DFT results

Task: estimate the HSE06 ΔSCF on r²SCAN geometries result for an O atom (neighbours Ga at 1.81 Å (which has 4 O), Ga at 1.84 Å (4 O), In at 2.20 Å (6 O); 2.38 Å from the defect) at interstitial H (charge -1; as H on metal; nearest metals In at 1.7 Å, Ga at 2.5 Å, Ga at 2.6 Å, Ga at 3.3 Å and Ga at 3.3 Å) in amorphous phase of In-Ga-Zn-O with 2:2:1 cation stoichiometry (remark: not checked against measurements; a learned potential made the glass; the structure isn't a minimum in HSE06; usually not the lowest form at this charge; without the cell's charged background, about 0.2 eV higher per unit of positive charge).
Answer: O 1s core-level binding energy shift relative to the O average in the defect-free film -0.01 eV

Task: estimate the PBEsol ΔSCF on r²SCAN+rVV10 geometries result for a surface Al atom (bonded to 6 O; 3.3 Å below the surface's top heavy atom; one of 14 alike) of hydroxylated (0001) surface of α-Al$_{2}$O$_{3}$ with OH coverages of 5.1 nm⁻² (terminal) and 5.1 nm⁻² (bridging) (remark: its calibration, in a metal, may not carry over).
Answer: Al 2p3/2 ionization potential (IP, relative to vacuum, aligned to one experimental line) 79.22 eV

Task: estimate the B2GP-PLYP-D3(BJ)//ωB97X-D3(BJ) result for the gas-phase dissociative electron attachment e⁻ + ZnCl(hmds) → ZnCl⁻ + hmds (hmds: bis(trimethylsilyl)amido) (remark: not checked against measurements).
Answer: 0 K thermochemical limit for the reaction 1.95 eV

Q: What does DD-PBE0 + transition-state theory with r²SCAN prefactors give for H interstitial in amorphous In$_{2}$O$_{3}$ (mean over sites) (remark: a learned potential made the glass; not checked against measurements; in r2SCAN it would probably ionise first at most sites; a larger cell would probably lower r2SCAN's barrier at some sites)?
A: The order of magnitude (log10) of the per-second rate of the lowest-barrier H hop among the metals at 100 °C, charge state -1 is 2.7, the order of magnitude (log10) of the per-second rate of the lowest-barrier H hop among the metals at 250 °C, charge state -1 is 5.7 and the order of magnitude (log10) of the per-second rate of the lowest-barrier H hop among the metals at 400 °C, charge state -1 is 7.3.

Q: What does PW6B95-D3(BJ)//ωB97X-D3(BJ) give for the reactant complex of the gas-phase reaction Hf(CH3O)3Cp + SiH(NH2)3 → HfH(CH3O)2Cp + Si(NH2)3(OCH3) (singlet; second reactant: a molecular model of a hydride on nitride; surface modeled: silicon nitride) (remark: not checked against measurements)?
A: The H$_{rel}$ (298 K, separated reactants as zero) is -44.1 kJ/mol.

Task: estimate the r2SCAN meta-GGA result for GeTe [R3m, rhombohedral] (polar rhombohedral structure, in tension along [0001], other stresses relaxed).
Answer: d(Ge–Te) of the most stretched bond at tensile strain ε = 7.5% 3.466 angstrom, d(Ge–Te) of the most stretched bond at tensile strain ε = 8.8% 3.493 angstrom, d(Ge–Te) of the most stretched bond at tensile strain ε = 10% 3.522 angstrom, d(Ge–Te) of the most stretched bond at tensile strain ε = 11% 3.544 angstrom, d(Ge–Te) of the most stretched bond at tensile strain ε = 12.5% 3.581 angstrom and d(Ge–Te) of the most stretched bond at tensile strain ε = 15% 3.639 angstrom

Task: estimate the PBE0-D3(BJ) result for the gas-phase reaction Y(OiPr)3 → Y(OH)(OiPr)2 + propene.
Answer: imaginary frequency of the transition state (absolute value) 1656 cm^-1, d$_{TS}$(C-H), breaking bond 1.539 angstrom, d$_{TS}$(O-C), breaking bond 1.711 angstrom and length of the incipient O-H bond at the first-order saddle point 1.144 angstrom

Q: What does ωB97M-V//ωB97X-D3(BJ) give for the gas-phase dissociation ZnCl2(OMe2)⁺ → ZnCl(OMe2)⁺ + Cl (remark: not checked against measurements)?
A: The D(0 K) is 0.85 eV.